PET-OMAD-S (machine-learned potential) run on CaMgCu [Pbcm], Al substituting for Mg, 1 in 8 finished: substitution energy = -0.50 eV
DFT (PBEsol) run on GaP (gallium phosphide) [R-3m], neutral P vacancy, supercell of 28 atoms, under phosphorus-rich conditions finished: defect formation energy = 2.55 eV
r2SCAN meta-GGA run on Li2TlBiCl6 [R-3], neutral Cl vacancy, periodic cell with 30 atoms finished: computed widest gap near the Fermi level = 1.714 eV, computed gap between filled and empty levels = 1.242 eV
DFT (PBEsol) run on KLi2SbSe4 [I-42m] finished: computed band gap = 1.11 eV
DFT (PBEsol) run on Mg4Sc4CoPd15Ga8 [Imm2] finished: density of states within about 0.4 eV of the Fermi level = 0.496 states/eV per atom, spin polarisation near the Fermi level = -1.63 %, largest spin moment on one atom = 0.412 μB
HSE06 hybrid DFT run on CdAs4 [P21/c], substitutional Pb on the As site (4-fold site), 1 in every 24 substituted (remark: doubtful: it includes the strain energy of another functional's geometry) finished: substitution energy = 0.84 eV
HSE06+D3(BJ) run on TaMo3S7Se [P3m1], neutral Se vacancy, periodic cell with 48 atoms finished: density of states within about 0.4 eV of the Fermi level = 0.179 states/eV per atom
PBEsol+DMFT run on H4MnAs3NS6 [R3] finished: largest lasting moment of a d shell in the paramagnet = 4.793 μB, largest instantaneous moment of a d shell = 4.816 μB